First-principles data

Task: estimate the r2SCAN+SOC result for PdPb2(101) (I4/mcm, tetragonal) (thickness t = 11.3 Å).
Answer: work function 4.05 eV

Task: estimate the DFT (PBEsol) result for L1₁-ordered PtCu.
Answer: density of states within about 0.4 eV of the Fermi level 0.535 states/eV per atom